First-principles data

With ωB97X-D3(BJ), we obtain for the silyl-transfer reaction Ni(CH2CHCH2)2 + SiH4 → Ni(CH2CHCH2)(SiH3) + CH3CHCH2 in the gas phase an activation entropy at 298 K and 1 bar (from separated reactants, singlet path) of -136.3 J/(mol K) and a zero-point contribution to the activation enthalpy (from separated reactants, singlet path) of 5.7 kJ/mol.
With ωB97X-D3(BJ) (ωB97X-V for some structures), we obtain for the gas-phase reaction MoOCl4 + SiH(OSiH3)3 → MoO(Si(OSiH3)3)Cl3 + HCl (second reactant: a molecular model of a hydride; surface modeled: silica) an activation entropy at 298 K and 1 bar (from separated reactants, singlet path) of -176.2 J/(mol K) and a zero-point contribution to the activation enthalpy (from separated reactants, singlet path) of -6.0 kJ/mol.